The (110) surface of HfZrC2 (space group P4/mmm) (7.0 Å film) was studied in DFT (LDA), where its WF equals 4.23 eV.

Within rigid-ion Morse (force field), ordered Mg₀.₆Zn₀.₄O (space group C2/m, no. 12) is found to have a wavenumber of the lowest-lying optical phonon at the Brillouin zone centre (negative if imaginary) of 147.2 cm-1.

The (11-20) surface of CuPt-ordered InP₀.₅As₀.₅ (6.3 Å thick film) was studied in DFT-PBEsol, where its E_vac − E_VBM equals 5.06 eV.

Within DFT-HSE06, Sn2SiGeO8 (space group Immm) is found to have a computed band-gap energy of 2.92 eV.

A nanosheet of BiSbSeTe₂ (space group C2/m, no. 12) (2-layer stack) was studied in PBE+D3(BJ), where its E_vac − E_VBM equals 4.89 eV.

ordered Si₀.₅Ge₂.₅N₄ (space group Pm, no. 6) was studied in PBE+D3(BJ) (remark: doubtful: it includes the strain energy of another functional's geometry), where its excess enthalpy over a mechanical mixture of P63/m Si₃N₄ and P63/m Ge₃N₄ equals 10.62 meV/atom.

Within DFT-PBEsol, the (10-10) surface of Hf2S (space group P63/mmc) (11.6 Å film) is found to have an E_surf of 2.25 J/m2.

Within RPBE, the (0001) surface of hcp cadmium (space group P6₃/mmc, no. 194) (13.2 Å thick film) is found to have a WF of 3.53 eV. When Cd (A3, P63/mmc) is measured, the work function is 4.1 eV.

MoW₂Ta₂ (space group Cm, no. 8) was studied in EAM (force field), where its wavenumber of the lowest-lying optical phonon at the Brillouin zone centre (negative if imaginary) equals 90.77 cm-1.

A neutral Li interstitial in Ga3AsSb2 (space group I-4m2) (30-atom cell) was studied in DFT-r2SCAN, where its maximum displacement of a host atom from its unrelaxed position equals 0.116 angstrom.

A neutral F vacancy (site 3 of 4) in BaCuF4 (space group Cmc21) (24-atom cell) was studied in DFT-r2SCAN, where its net spin magnetization integrated over the cell equals 3 μ_B and its maximum atom-resolved spin moment equals 0.640 μ_B.

Within DFT-PBEsol, a neutral O-site vacancy (V_O) (site 6 of 6) in YLa₃O₆ (space group P3m1, no. 156) (30 atoms per supercell) is found to have an average outward displacement of the defect's nearest neighbors of 0.023 angstrom and a maximum displacement of a host atom from its unrelaxed position of 0.085 angstrom.

CuMg₂ (space group Fddd, no. 70) was studied in DFT-r2SCAN, where its DOS near E_F (about ±0.4 eV) equals 0.310 states/eV per atom.

Within DFT-PBEsol, the (0 1 0) surface of herzenbergite (tin monosulfide) (8.1 Å thick film) is found to have an E_surf of 0.42 J/m2.

Within DFT-PBEsol, the (11-20) surface of hexagonal close-packed aluminum (21.5 Å thick film) is found to have a computed band-gap energy of 0.00 eV. Measurements on bulk Al (phase not stated) find a band gap of 0 eV (a metal, no gap).

P at the O position (P_O) (site 5 of 6) in Zn₃CdMg₂O₆ (space group P3m1, no. 156) (1 out of 18) was studied in DFT-PBEsol (remark: doubtful: the moment doesn't fit the electron count, so bands are partly filled on this k-mesh), where its net spin magnetization integrated over the cell equals 1.105 μ_B and its maximum atom-resolved spin moment equals 0.287 μ_B.

Within DFT-PBE, the (11-20) surface of ordered Hg₀.₅Zn₀.₅Te (space group P3m1, no. 156) (9.0 Å thick film) is found to have a ⟨d_NN⟩ of 2.684 angstrom, a vertical distance between the film's topmost and bottommost nuclei of 7.509 angstrom and a minimum nearest-neighbour distance of 2.610 angstrom.

Within DFT-PBE, a neutral native Ga interstitial (Gaᵢ) in ordered In₀.₅Ga₀.₅N (space group R3m, no. 160) (28 atoms per supercell) is found to have a maximum displacement of a host atom from its unrelaxed position of 1.139 angstrom.

The (1 1 0) surface of IrRu (space group P4/mmm, no. 123) (5.7 Å thick film) was studied in WC (remark: doubtful: it includes the strain energy of another functional's geometry), where its E_surf equals 3.48 J/m2.

The (11-20) surface of barium hafnium sulfide (BaHfS₃) (space group P3m1, no. 156) (6.7 Å thick film) was studied in DFT-PBE, where its conduction band minimum below the vacuum level equals 3.35 eV.

Within HSE06@PBE, B₂PN (space group Pmc2₁, no. 26) is found to have a computed band-gap energy of 1.68 eV.

S at the As position (S_As) (site 3 of 7) in Al₃GaIn₃As₇ (space group Cm, no. 8) (1 out of 21) was studied in DFT-PBEsol (remark: doubtful), where its ΔE_sub equals -0.01 eV.

Within RPBE, Si₆Ge₃CSn₂ (space group Cm, no. 8) is found to have a computed band-gap energy of 0.00 eV.

Within revTPSS, a neutral Al antisite on the Ti site (Al_Ti) in titanium aluminide (TiAl) (space group P-6m2, no. 187) (supercell size: 36 atoms, chemical potential limit: Al-rich) (remark: doubtful: it includes the strain energy of another functional's geometry) is found to have a formation enthalpy of -1.12 eV.

Within TPSS, palladium (Pd) (remark: doubtful) is found to have a DOS near E_F (about ±0.4 eV) of 1.561 states/eV per atom.

The (0 1 0) surface of SnHfO₄ (space group Cmmm, no. 65) (6.8 Å thick film) was studied in DFT-PBE, where its E_vac − E_VBM equals 7.63 eV.

TaNb5N6 (space group Pmm2) was studied in DFT-PBE, where its cell parameter a equals 2.953 angstrom, its lattice parameter b equals 8.643 angstrom and its lattice parameter c equals 5.116 angstrom.

Within DFT (LDA), the (0001) surface of InScO₃ (space group R-3, no. 148) (9.6 Å thick film) (remark: doubtful: it includes the strain energy of another functional's geometry) is found to have an E_surf of 1.44 J/m2.

A neutral O-site vacancy (V_O) (5-fold site) in calcium iridate (CaIrO₃) (space group Cmcm, no. 63) (30 atoms per supercell, pure elements as reference) was studied in DFT (LDA) (remark: doubtful: it includes the strain energy of another functional's geometry), where its formation enthalpy equals 3.99 eV.

Within r²SCAN+rVV10, ordered In₀.₈Al₀.₁Ga₀.₁As (space group Pm, no. 6) is found to have a computed band-gap energy of 0.20 eV.

The (0 0 1) surface of Ni₂CoSi₆ (space group Immm, no. 71) (22.9 Å thick film) was studied in DFT-PBE, where its ⟨d_NN⟩ equals 2.318 angstrom, its vertical distance between the film's topmost and bottommost nuclei equals 21.02 angstrom and its minimum nearest-neighbour distance equals 2.264 angstrom.

Within revPBE, the (11-20) surface of CdMnTe2 (space group P-3m1) (8.3 Å film) is found to have a net spin moment of 1.24 Bohr magnetons per atom.